Computed values

At the r2SCAN on r2SCAN+rVV10 geometries level, a surface Ge atom (bonded to 3 Ge, and to C of the adsorbate; 0.6 Å below the adsorbate-free surface's top heavy atom) beside reacted Mo(CO)6 (split into C5MoO5 (on Ge) and CO (on Ge)) on pristine p(2×2)-reconstructed Ge(100) with buckled dimers (coverage 0.78 × 10¹⁴ cm⁻²) (remark: other products may be lower) shows a Bader atomic charge q(Ge) in the electronic ground state of 0.23 e and a final-state partial charge on Ge from Bader analysis, including the charge of the core hole of 0.13 e.
According to r²SCAN, the H–vacancy complex (Hᵢ–V_Si) in zinc blende SiGe (an ordered alloy, charge -3, atom: Ge with 1 H at 1.54 Å and 3 Si at 2.38 to 2.39 Å, 1.5 Å from the defect) (remark: leaves out electrons in basins with no nucleus) has a ground-state q_Bader(Ge) of -0.03 e and a Ge Bader charge variation ΔQ with respect to the perfect lattice of 0.32 e.